First-principles data

r²SCAN run on TiGeAs in I4mm (remark: without LO-TO splitting) finished: highest-frequency Γ mode without LO–TO splitting = 249 cm^-1
r²SCAN run on rhombohedral Ba₂CaB₂O₆ in #166 (remark: without LO-TO splitting) finished: highest-frequency Γ mode without LO–TO splitting = 1217 cm^-1